Calculated properties

1. F_O in a-InGaZnO4 (cooling rate 3 K/ps), at EF = E_CBM, against ½F2 and ½O2: DFT-r2SCAN (remark: a learned potential made the glass; not checked against measurements; some sites trap no further electrons; some of its traps are shallow in r2SCAN, and may ionise in a larger cell) standard deviation of the defect formation energy across sites (q = -1) 0.59 eV